We ran BLYP on Ca2MgO3 in Immm and found that its volume is 13 Å³ per atom.
We ran PBEsol on Hf4TiAl3 in Fmmm and found that its volume is 18 Å³ per atom.
When Zn4P6N12S in I-43m (-4.5% uniaxial strain along [111]) is calculated with PBEsol, the volume is 12 Å³ per atom.
We ran MACE-MPA-0 (machine-learned potential) on Hf2InC MAX phase in P6_3/mmc (-2% axial strain in the [1-100] direction) and found that its volume is 18 Å³ per atom.
When AgNi2IO6 in R3 (biaxially strained by +1% in the (0001) plane) is calculated with r2SCAN (remark: not the ground state), the volume is 12 Å³ per atom.
When HfTiW2Si4 in Pmmm is calculated with PBEsol, the volume is 15 Å³ per atom.
We ran PBEsol on MnFe2PdCo2 in P4mm and found that its volume is 12 Å³ per atom.
We ran MS-B86bl on Pt3Ni in P4/mmm (+1.6% axial strain in the [001] direction) and found that its volume is 14 Å³ per atom.